{"compound": "Cl1 Cu2 N1", "space_group": "No. 5", "method": "PET-MAD-S 1.6 (machine-learned potential)", "lowest zone-centre optic mode frequency (negative when imaginary) [cm⁻¹]": 61.43}